Crystal  Case  Functional  Remark  Final-state (screening) part of the Zn 2p3/2 shift (relative to the substrate's own line) [eV]
hydroxylated wurtzite ZnO(0001), with 5.6 bridging OH per nm²  surface Zn atom (bonded to 3 O, and to Cl of the adsorbate; 1.3 Å below the adsorbate-free surface's top heavy atom; one of 2 alike) beside the adsorbed product of the step O-H* + HfCl4 → O-HfCl3* + HCl, coverage 0.92 per nm²  r²SCAN ΔSCF on r²SCAN+rVV10 geometries  its lab check passed, but had no case like this; the slab has an unscreened polarization field; the product may have lower forms  0.05